TaNiO4 in I41md by r2SCAN meta-GGA -> incompressibility 203 GPa
Zr6N5 in C2/m by r2SCAN meta-GGA -> incompressibility 226 GPa
Ti6AlSn in P-6m2 by r2SCAN meta-GGA -> incompressibility 124 GPa
ordered Mg0.2Zn0.8Se in P3m1 by r2SCAN meta-GGA -> incompressibility 61 GPa
L12 Al3Dy by r2SCAN meta-GGA -> incompressibility 85 GPa
ordered Mg0.5Hg0.5Se in Pmn21 by r2SCAN meta-GGA -> incompressibility 49 GPa
Sc4SiTe3 in P2/c by r²SCAN+rVV10 -> incompressibility 69 GPa